{"compound": "RbTlCoBr4", "space_group": "P21/m", "method": "r²SCAN+U+rVV10", "splitting between the top valence band and the next same-spin band [eV]": 0.00}
{"compound": "Ir3TcNp2P4", "space_group": "P-4m2", "system": "193Ir Mössbauer spectroscopy", "method": "r²SCAN", "average isomer shift relative to Ir metal [mm/s]": 0.27}